OSG (SiCOH) with one methyl group per Si atom (modeled as Si22C22O33H66), reaction Si-CH3 + H2S → Si-SH + CH4 of one molecule with one Si-CH3 bond, molecule-free starting structure, one bond selected as typical: 1.85 Å long, 3 O and 1 C on the Si to be attacked, 3 H and 1 Si on the outgoing C, whose other bonds lie at 110°, 111° and 112° to it; r2SCAN+rVV10 (remark: the glass is a bond-switching model); partial charge of the attacked silicon from Bader analysis: 3.16 e; AIM charge on the departing carbon atom: -0.76 e
a-SiOCN containing 11 at.% H (Si40O40N18C10H14 cell), reaction Si-O + HBr → Si-Br + H-O of one molecule with one Si-O bond, TS, one typical site with d(Si–O) = 1.64 Å and ∠Si–O–Si = 120° before reaction, attacked Si bound to 2 O + 2 C, leaving O to 2 Si; r2SCAN+rVV10 (remark: the glass is a bond-switching model; a higher saddle may lie on the way); partial charge of the attacked silicon from Bader analysis: 2.76 e; AIM charge on the departing oxygen atom: -1.47 e; partial charge (Bader) on the molecule's Br: -0.62 e; net atomic charge of the transferred H from Bader analysis: 0.63 e